zinc blende indium arsenide, point defect Ni_In, neutral defect with 3 unpaired electrons
functional: r2SCAN meta-GGA
remark: the host's gap nearly or wholly closes in this functional
minimum principal value of the onsite force-constant tensor Φ_ii of the nickel atom: 7.4 eV/Å²
on-site IFC of Ni (intermediate axis): 7.6 eV/Å²
maximum principal value of the onsite force-constant tensor Φ_ii of the nickel atom: 7.6 eV/Å²

hexagonal La2O3 with a bare (0001) surface, O atom (bonded to C, and to La of the surface; accepting an H bond from O) of intact adsorbed hexafluoroacetylacetone (enol), at a coverage of 0.83/nm²
functional: PBEsol ΔSCF on r2SCAN+rVV10 geometries
remark: its lab check passed, but had no case like this; a little less sure, as it converged slowly
O 1s binding energy (referenced to the vacuum level of the adsorbate-free surface, calibrated to one measured line): 535.99 eV

(2×1)-reconstructed Si0.5Ge0.5(100) surface with each dimer atom terminated by one hydrogen atom, etch step (*GeH)(*Si)2SiH + H2O2(g) → (*GeH)(*Si)SiH(OH) + *Si(OH) (H2O2 breaking the Si-Si back bond), Si site with initial bond lengths Si–H 1.49 Å, Si–Si 2.35 and 2.36 Å, Si–Ge 2.46 Å, cleavage of the 2.36 Å bond, 1.22 nm² surface cell
functional: HSE06-D3(BJ)//r2SCAN+rVV10
remark: not checked against measurements; one random arrangement of the alloy
energy change on forming the product from the separated reactants: -4.08 eV

4H-silicon carbide (P63mc), (Mg_Si + Ge_Si) complex, first defect on the hexagonal (h) and second on the cubic (k) Si site, net magnetic moment 3 μB when the charge is +1 and 2 μB when it is 0
functional: HISS + one-dimensional multiphonon theory with HSE06 coupling
remark: the pair isn't bound at some charges; such values missed their lab check badly, and real capture can be far faster
direct nonradiative multiphonon hole capture cross section at room temperature, initial charge state 0: 3e-15 cm²